First-principles data

hafnium zirconium tin carbide (Hf3ZrSn2C2) in P3m1, trigonal by r²SCAN => energy of formation -0.8 eV/atom
wurtz-stannite Li2CdSnS4 by r²SCAN => hole mass (along a) 1.1 m_e, hole mass (along c) 2.0 m_e, hole mass (along b) 2.5 m_e
Tc(SO4)2 in C2/c, monoclinic by r²SCAN+rVV10 shifted to the HSE06 gap => onset of direct absorption at 1 per μm 3.72 eV, computed onset above band gap 0.03 eV, onset of direct absorption at 10 per μm 3.72 eV, direct absorption at 589 nm 0.00 per μm, efficiency of an ideal solar cell 0.5 μm thick by direct absorption 0.5 %
calcium ruthenium silicide (CaRuSi) in P4/nmm, tetragonal by r²SCAN => interband ε2 (3 eV) 9.4, interband ε2 (5 eV) 7.6
Nb-V-Co compound Nb2VCo3 in P6_3/mmc, hexagonal by r²SCAN => reflectance (450 nm) 61 %, reflectance (550 nm) 62 %, reflectance (633 nm) 62 %, reflectance (650 nm) 62 %
Y-Mg-Pt compound Y4MgPt in F-43m, cubic by r²SCAN => elastic constant (C11) 90.4 GPa, elastic constant (C12) 38.6 GPa, elastic constant (C44) 20.8 GPa
Ca-In-Al compound Ca4In2Al in R-3m, rhombohedral by r²SCAN => nearest neighbours (Ca–In) 3.24 Å, nearest neighbours (Ca–Al) 3.27 Å
Co-Pt-Zn compound CoPt4Zn in P4/mmm, tetragonal by r²SCAN => volume 14 Å³/atom
barium cobalt nitride (BaCo2N2) in I4/mcm, tetragonal by r²SCAN => bulk over shear modulus 2.93, longitudinal sound speed 4.74 km/s, transverse sound speed 2.30 km/s, mean sound speed 2.58 km/s, Debye temperature 302 K, minimum lattice thermal conductivity 0.80 W/(m K)
bismuth gallium rhodium sulfide (BiGaRh2S6) in P2_1/m, monoclinic by r²SCAN => shear modulus 33.4 GPa, Young's modulus 84.5 GPa, Poisson ratio 0.26, density 5.61 g/cm³, hydrostatic bulk modulus 56.0 GPa, universal anisotropy index 1.0
cerium molybdenum carbide (Ce2Mo2C3) in C2/m, monoclinic by r²SCAN => mean Bader basin volume (Ce) 18.9 Å³, mean Bader basin volume (Mo) 15.7 Å³, mean Bader basin volume (C) 12.4 Å³
BiCu2VO6 in P-1 by r²SCAN+U => computed least direct gap 2.05 eV, computed band gap with spin-orbit coupling 1.94 eV